r²SCAN predicts that Cu2GaAlSe4 (I-4) (at 600 K) has a lattice thermal conductivity along the a axis within a single 100 nm grain of 1.6 W m⁻¹ K⁻¹, an intragranular κ$_{lat}$ along the b axis (grain size 100 nm) of 1.6 W m⁻¹ K⁻¹ and a single-grain lattice thermal conductivity κ$_l$ (c axis, 100 nm grain) of 1.5 W m⁻¹ K⁻¹. r2SCAN+rVV10 gives BrClHSc (P6$_3$mc, hexagonal) (at 600 kelvin) a lattice thermal conductivity along the a axis within a single 100 nm grain of 5.3 W m⁻¹ K⁻¹, an intragranular κ$_{lat}$ along the b axis (grain size 100 nm) of 5.3 W m⁻¹ K⁻¹ and a single-grain lattice thermal conductivity κ$_l$ (c axis, 100 nm grain) of 0.48 W m⁻¹ K⁻¹.